Simulation summary

crystal	system	theory	remark	O 1s BE shift vs. mean O BE of the defect-free film [eV]
amorphous ternary oxide containing indium and zinc in a mole ratio of 1 to 3	O atom (neighbours Zn at 1.88 Å (which has 4 O), Zn at 2.02 Å (5 O), Zn at 2.06 Å (4 O), In at 2.32 Å (4 O); 3.4 Å from the defect) at an O vacancy (charge 0; the missing O was bonded to 1 In and 3 Zn; nearest metals Zn at 1.7 Å, In at 1.9 Å, Zn at 1.9 Å, Zn at 2.2 Å and Zn at 3.0 Å)	LAK ΔSCF on r2SCAN geometries	not checked against measurements; a learned potential made the glass; it may ionize in a larger cell	-0.85